| formula | symmetry | functional | result |
|---|---|---|---|
| Sc5Cu2Bi | I4/mcm | r²SCAN | R at λ = 450 nm 34 %; R at λ = 550 nm 38 %; R at λ = 633 nm 46 %; R at λ = 650 nm 47 % |
| Cs3MoF6 | Fm-3m | r²SCAN+U | valence-band effective DOS at 300 K 4.7e+21 per cm³; energy offset ΔE to the next same-spin valence band 0.00 eV |